Calculated properties

PBEsol on rescaled r2SCAN geometries gives a freestanding 0.82 nm (112̄0) film of trigonal Al₃Cu₂ (P3̄m1, trigonal) (4 atomic layers) (remark: not checked against measurements) an excess energy with respect to bulk at 0 K of 0.248 eV atom⁻¹ and an excess energy normalized by the nominal surface area at 0 K of 1.12 J/m^2.
binary-encounter-Bethe (BEB) theory on G0W0 levels//ωB97X-D3(BJ) gives gaseous V(SiMe3)Cl3 (name: trichloro(trimethylsilyl)vanadium) (remark: not checked against measurements) a total electron ionization cross section at 70 eV of 27.0 Å², a total electron ionization cross section at 100 eV of 26.0 Å², a total electron ionization cross section at 200 eV of 20.3 Å², a total electron ionization cross section at 500 eV of 11.8 Å² and a total electron ionization cross section at 1000 eV of 7.09 Å².
DD-PBE0 on HSE06 geometries gives W on Al's site in wurtzite AlN (P63mc) (charge +2, spin 1/2, about Cs symmetry) a summed spin population Σρ(Al) of 0.08 electrons, a summed spin population Σρ(N) of 0.21 electrons and a summed spin population Σρ(W) of 0.71 electrons.
binary-encounter-Bethe (BEB) theory on G0W0 levels//ωB97X-D3(BJ) predicts that gaseous SeO2Br (name: bromodioxoselenium) (remark: not checked against measurements) has a total electron ionization cross section at 12 eV of 0.0801 Å², a total electron ionization cross section at 15 eV of 1.21 Å², a total electron ionization cross section at 20 eV of 3.47 Å², a total electron ionization cross section at 30 eV of 6.70 Å², a total electron ionization cross section at 50 eV of 9.53 Å² and a total electron ionization cross section at 70 eV of 10.2 Å².
HSE06 predicts that interstitial N (Nᵢ) in ordered Hf₀.₅Zr₀.₅O₂ (Pc, monoclinic) (net spin 1 μB at charge 0 and 0 μB at charge -1) (remark: other motions may carry the capture; one vibration describes it poorly; such barriers missed their lab check, and real ones can be far lower) has a Marcus electron-capture barrier, q = 0 of 0.22 eV.
HSE06 gives the adjacent Nb_W–C_S complex in free-standing monolayer 2H-WS₂ (remark: not checked against measurements) a pairing energy (positive = bound) for neutral defects of 0.01 eV.
r²SCAN predicts that an O atom (bonded to 3 In and 1 Zn; 3.47 Å from the defect) at an O vacancy (charge 0; the missing O was bonded to 3 In and 1 Zn; nearest metals In at 2.1 Å, In at 2.1 Å, Zn at 2.6 Å, In at 2.9 Å and Zn at 3.7 Å) in amorphous In-Ga-Zn oxide (In:Ga:Zn = 10:1:1) (remark: not checked against measurements; a learned potential made the glass; with the core hole its sign may differ) has a ΔEB(O 1s, initial state) with respect to the pristine-film O average of 0.47 eV and an initial-state ΔBE(O 1s) vs. the same atom without the defect of -0.03 eV.
r2SCAN+rVV10 gives the band of the symmetric Si-Cl stretch of Cl bonded to Si (mixed with the motion of the slab's own bonds; skeletal bend at Al bonded to six O; one mode per cell) at the reacting site after the step O-H* + Si(nPr)Cl3 → O-Si(nPr)Cl2* + HCl on (0001)-oriented α-Al₂O₃ with a hydroxylated surface (15.3 bridging OH sites/nm²) (1.4 nm² cell) (remark: the product may have lower forms; less sure, as it couples to atoms that were held) a proportion of the band due to the named motion of 44 %.
GGA-PBEsol gives the band of the O-H stretch of hydrogen-bonded OH2 bonded to Mg (one mode per cell) at the reacting site before the step Mg-O-H* + Hf(NMe2)4 → Mg-O-Hf(NMe2)3* + HNMe2 (earlier: MgCp2 binds at O-H and loses Cp as CpH, then H2O replaces the grafted group's Cp with OH, releasing CpH) on α-cristobalite SiO₂(101) slab bearing 4.9 single silanols (≡Si-OH) per square nanometer of surface (1.6 nm² cell) (remark: other bonds also changed, which the equation doesn't show) a mean length of the bonds involved in the stretch of 1.016 Å.
optB88-vdW on rev-vdW-DF2 geometries gives an ordered monolayer of C6H6O (R-OH → RO* + ½ H2, R = phenyl) on adsorbate-free Ir(111) surface (5.24 molecules per nm², 2 per cell) (remark: not checked against measurements; noisy by about 0.05 eV) a work function of the bare surface of 5.77 eV.
HSE06 gives a complex of a C self-interstitial and antisite Si on the C sublattice (Cᵢ–Si_C) in 4H-SiC (in its lowest form at each charge) (remark: not checked against measurements) a ΔEf (q = 0) at a hydrostatic volume change ΔV/V0 = -1.5% of 512 meV, a ΔEf (q = 0) at a hydrostatic volume change ΔV/V0 = +1.5% of -499 meV, a formation energy at -2% (001) biaxial strain relative to the unstrained crystal, q = 0 of 1697 meV, a formation energy at +2% (001) biaxial strain relative to the unstrained crystal, q = 0 of -1624 meV, a change in defect formation energy at -1% strain under uniaxial stress along [100] for charge state 0, most favorable orientation of 183 meV and a change in defect formation energy at +1% strain under uniaxial stress along [100] for charge state 0, most favorable orientation of -405 meV.
PBEsol on HSE06 geometries gives a Nb dopant on a Si site (Nb_Si) in zinc blende Si₀.₅Ge₀.₅ (an ordered alloy, charge 0, spin 1/2, about D2d symmetry, nucleus: Si with 4 Ge at 2.39 to 2.40 Å, 3.97 Å from the atom with the most spin, mean of 8 alike) (remark: the isotropic part lacks core polarization) an isotropic part of the ²⁹Si hyperfine tensor of -35.3 MHz and a silicon-29 dipolar hyperfine coupling constant (A∥ − A_iso)/2 of -1.10 MHz.
ωB97M-V//ωB97X-D3(BJ) gives gaseous Mg(EtCp)(NH2) (name: amido(ethylcyclopentadienyl)magnesium) a ΔE_relax (cation, neutral geometry → cation geometry) of -0.17 eV.
r2SCAN+rVV10 gives the ligand transfer F* + B(OCH3)3 → OCH3* + BF(OCH3)2, which hands OCH3 to a top Zn atom (originally bonded to 4 F and 1 O) on fluorinated wurtzite ZnO(10-10), with 11.9 F per nm² (1.34 nm² cell) (remark: this method missed its lab check on barriers; a higher saddle may lie on the way; a lower path may exist; the surface is metastable, as it has a lower form) an E(TS) − E(adsorbed state) of 0.85 eV and an overall activation barrier including product desorption (maximum energy increase from any state to a subsequent one) of 1.34 eV.
r2SCAN molecular dynamics predicts that the recoil ejection of MoN from the surface of clean Mo(110) surface after addition of 1.2 N/nm² (kick along the outward normal to the group MoN as a whole with ligands that it shared with its neighbours, which has 10 Mo-Mo and 3 N-Mo bonds to the surface and whose Mo lies 1.10 Å below the highest atom, 0.84 nm² cell at 0 K, one trajectory after a recoil of 9.319 eV) has a rise in potential energy 14.29 fs into the simulation of 1.80 eV, a rise in potential energy 28.73 fs into the simulation of 2.13 eV, a rise in potential energy 46.93 fs into the simulation of 3.70 eV, a rise in potential energy 63.65 fs into the simulation of 4.18 eV, a rise in potential energy 83.3 fs into the simulation of 6.02 eV and a rise in potential energy 114.18 fs into the simulation of 6.87 eV.
PW6B95-D3(BJ)//ωB97X-D3(BJ) predicts that an intermediate complex in the ligand exchange TaHBr₄ + BH₃ → TaH₂Br₃ + BH₂Br in the gas phase (singlet, with both the old and the new bonds) (remark: not checked against measurements) has a ΔH(298 K) relative to separated reactants of -85.0 kJ/mol.
DD-PBE0 on HSE06 geometries predicts that a complex of interstitial H and a N dopant on a P site (Hᵢ–N_P) in zinc blende InP (charge 0, spin 1/2, about C3v symmetry, nucleus: In with 4 P at 2.55 to 2.56 Å, 4.07 Å from the atom with the most spin, mean of 3 alike) (remark: the isotropic part lacks core polarization) has an indium-115 isotropic HFC constant of 168 MHz and an axial component of the ¹¹⁵In hyperfine tensor, (A∥ − a_iso)/2 of 6.52 MHz.
r2SCAN+rVV10 predicts that one Ne atom in MgSiO₃ in non-crystalline form (at one cell's bottleneck, in a ring of 2 Mg, 3 Si and 5 O atoms, centred 2.03 Å from the nearest atom of the undisturbed glass, closest contact Ne to O 2.31 Å, at the transition state) (remark: a learned potential made the glass; bonds of the glass change) has a Ne Bader charge of -0.06 e, a maximum host-atom displacement of 0.74 Å and an energy cost of deforming the glass of 0.54 eV.
LAK on r2SCAN geometries gives an O atom (bonded to 2 In and 1 Ga; 3.65 Å from the defect) at an O vacancy (charge 0; the missing O was bonded to 1 In and 2 Ga; nearest metals Ga at 1.6 Å, In at 1.9 Å, Ga at 2.4 Å, Zn at 2.8 Å and In at 3.6 Å) in amorphous phase of In-Ga-Zn-O with 1:2:1 cation stoichiometry (remark: such values missed their lab check; a learned potential made the glass) a nuclear quadrupole coupling constant C_Q of ¹⁷O of 5.15 MHz.
LAK ΔSCF on r2SCAN geometries predicts that a Ga atom (neighbours O at 1.85, 1.87 and 1.87 Å; H at 1.60 Å; nearest metal Ga at 3.08 Å; 1.6 Å from the defect) at an O vacancy holding two H (charge 0; as two H on metals; the missing O was bonded to 3 Ga; nearest metals Ga at 1.7 Å, Ga at 2.1 Å, Ga at 2.9 Å, Ga at 3.2 Å and Ga at 3.5 Å) in am-Ga₂O₃ (remark: not checked against measurements; a learned potential made the glass) has a ΔEB(Ga 2p) with respect to the pristine-film Ga average of 0.44 eV.
r2SCAN+rVV10 gives the band of the antisymmetric Si-C stretch of CH3 bonded to Si (mixed with the rock of CH3 bonded to Si; 2 modes per cell) at the reacting site after the step N-H* + SiMe3(NMe2) → N-SiMe3* + HNMe2 on aminated monoclinic HfO2(001), with 3.8 bridging NH2 and 3.8 bridging OH per nm² (1.1 nm² cell) (remark: such values missed their lab check in r2SCAN+rVV10; the product may have lower forms) an intensity-weighted band center in the harmonic approximation of 686 cm⁻¹ and a harmonic frequency with H replaced by D of 561 cm⁻¹.
LAK on r2SCAN geometries gives an In atom (bonded to 5 O; 2.75 Å from the defect) at interstitial H (charge +1; as a hydroxyl; nearest metals In at 2.6 Å, In at 2.8 Å, In at 2.9 Å, In at 2.9 Å and In at 3.1 Å) in amorphous oxide of In and Zn in the atomic ratio 5:1 (remark: such values missed their lab check, which had only other elements; a learned potential made the glass) a ¹¹⁵In nuclear quadrupole coupling constant (C_Q) of 288 MHz.
PBEsol on r2SCAN geometries predicts that Pt migration by the vacancy mechanism in OsAl (Pm-3m) (on Os's site, paired with a vacancy of Os) (remark: not checked against measurements; an upper bound; activation energies built on it missed their lab check) has an activation energy for migration in three dimensions of 3.17 eV and a peak energy of the highest impurity–vacancy exchange step, measured from the most strongly bound impurity–vacancy pair of 2.76 eV.
TASK predicts that an O vacancy with added Cl near the interface of Al2O3 on As-terminated In0.5Ga0.5As(001) (1.0 Å into the amorphous Al2O3 from interface 1, the upper As-terminated (001) face of In0.5Ga0.5As against Al2O3) (remark: one site in one model; the defect moves or rebonds away from this site; includes a wider rearrangement of the stack; the same calculation in HSE06 missed its lab check) has an energy of the +1/-1 transition level relative to the valence-band edge of In₀.₅Ga₀.₅As of 0.68 eV.